First-principles data

At the HSE12 level, ordered Si0.5Ge0.5C in #31 shows a hole mass (harmonic mean over directions) of 0.575 m_e.

According to MS-PBEl, ordered In0.125Ga0.125Al0.75P0.5As0.5 in #44 has a hole mass (harmonic mean over directions) of 0.262 m_e and an energy of mixing from InAl3P2As2 and GaAl3P2As2 in the Amm2 structure of 2.430 meV/atom.

At the r²SCAN+D3(BJ) level, Bi3SbSe2Te4 in #6 shows a hole mass (harmonic mean over directions) of 0.168 m_e and an energy of mixing from Sb2SeTe2 and Bi2SeTe2 in the R-3m structure of 1.944 meV/atom.

At the TM level, Ga2Mg2S2Se3 in #164 shows a hole mass (harmonic mean over directions) of 0.557 m_e.

At the r²SCAN level, Sr3SeS2 in P-3m1 shows a hole mass (harmonic mean over directions) of 0.591 m_e.

According to rMS-RPBEl, Sc5As3Se3 in Pmm2 (remark: doubtful) has a hole mass (harmonic mean over directions) of 1.956 m_e.

According to GGA-PBEsol, ZrCuGaSe3 in Cmcm (remark: doubtful) has a hole mass (harmonic mean over directions) of 0.327 m_e.

At the TASK level, CaGaI3 in C2/m shows a hole mass (harmonic mean over directions) of 0.953 m_e.

At the OFR2 level, MgZn4S3Te2 in R3m shows a hole mass (harmonic mean over directions) of 0.381 m_e.

According to GGA-PBEsol, Mg4Te3S in Amm2 has a hole mass (harmonic mean over directions) of 0.495 m_e and a highest zone-centre vibration of the computed cell of 317.4 cm⁻¹.

According to r²SCAN, Mo2Ba3O9 in #167 has a hole mass (harmonic mean over directions) of 5.652 m_e.

At the HISS level, GaKH2 in #63 (remark: doubtful) shows a hole mass (harmonic mean over directions) of 0.323 m_e.

At the r²SCAN level, Al6PSb5 in Pmm2 shows a hole mass (harmonic mean over directions) of 0.283 m_e.

At the r²SCAN level, Nb2PbBa2O8 in #166 shows a hole mass (harmonic mean over directions) of 1.007 m_e.

According to HSE, ordered CsLiCd0.5Hg0.5Se2 in #21 has a hole mass (harmonic mean over directions) of 0.638 m_e and an energy of mixing from CsLiHgSe2 and CsLiCdSe2 in the I-4m2 structure of 0.653 meV/atom.

According to r²SCAN, Ga2MgTe4 in #121 (remark: doubtful) has a hole mass (harmonic mean over directions) of 0.312 m_e.

According to rev-vdW-DF2, V3NbO10 in #6 has a hole mass (harmonic mean over directions) of 2.936 m_e and an energy of mixing from V2O5 and Nb2O5 in the P21/m structure of 12.63 meV/atom.

At the optB88-vdW level, BaTa2Se2S4 in Cm shows a hole mass (harmonic mean over directions) of 0.508 m_e.

At the HISS level, Al2MnWO8 in Cmmm shows a hole mass (harmonic mean over directions) of 1.599 m_e and a largest spin moment on one atom of 2.770 μB.

According to SCAN, MgSnSb2 in I-42d has a hole mass (harmonic mean over directions) of 0.109 m_e.

At the GAM level, CdNi3O7 in #148 (remark: doubtful) shows a hole mass (harmonic mean over directions) of 8.595 m_e.

According to optB88-vdW, Sn2Pt3SeS9 in #8 (remark: doubtful) has a hole mass (harmonic mean over directions) of 1.133 m_e.

At the BEEF-vdW level, MnPbAgLiCl6 in #146 shows a hole mass (harmonic mean over directions) of 1.309 m_e and a largest spin moment on one atom of 4.492 μB.

According to GGA-PBEsol, Tl2MgSiTeSe3 in #8 has a hole mass (harmonic mean over directions) of 0.417 m_e, a shear modulus (Hill average) of 13.23 GPa, a Young's modulus (Hill average) of 34.13 GPa, a highest zone-centre vibration of the computed cell of 395.4 cm⁻¹, an energy of mixing from MgTl2SiTe4 and MgTl2SiSe4 in the I-42m structure of 5.551 meV/atom and a Poisson's ratio (Hill average) of 0.290.

According to SCAN, Ba2SiS4 in Ama2 has a hole mass (harmonic mean over directions) of 1.305 m_e.

According to GGA-PBEsol, SrGeOSe2 in #19 has a hole mass (harmonic mean over directions) of 0.662 m_e, a shear modulus (Hill average) of 16.12 GPa, a Young's modulus (Hill average) of 38.81 GPa, a Poisson's ratio (Hill average) of 0.204 and a longitudinal speed of sound in a polycrystal of 3.066 km/s.

According to r²SCAN, K2AgBr5 in I4mm has a hole mass (harmonic mean over directions) of 0.294 m_e.

At the rev-vdW-DF2 level, Sn3MgO4 in #107 (remark: doubtful: differences from other cells or methods may come from unequal k-meshes, smearings or other settings) shows a hole mass (harmonic mean over directions) of 0.991 m_e.

At the LAK level, Li2CaBr4 in C2/m (remark: doubtful) shows a hole mass (harmonic mean over directions) of 1.223 m_e.

At the LDA level, BaCa2MgSn2O8 in P-3 (remark: doubtful) shows a hole mass (harmonic mean over directions) of 2.048 m_e.

At the r²SCAN level, K8Au4P2BiSb in Imm2 (remark: doubtful) shows a hole mass (harmonic mean over directions) of 1.226 m_e.

At the GGA-PBEsol level, Hf3SnO8 in P2 (remark: doubtful) shows a hole mass (harmonic mean over directions) of 2.202 m_e.